First-principles data

zinc beryllium selenide (ZnBe4Se5) (I-4); r2SCAN; shear modulus: 50 GPa; Young's modulus: 123 GPa
ZnBe4Te5 (P3m1); r2SCAN; shear modulus: 37 GPa; Young's modulus: 92 GPa